First-principles data

Compound	Symmetry	Method	Sliding energy barrier [meV/Å^2]	Interlayer sliding barrier (at the harder gap if there are two) [meV/Å^2]
SiS2	P-3c1	r²SCAN+D4	0.12	0.12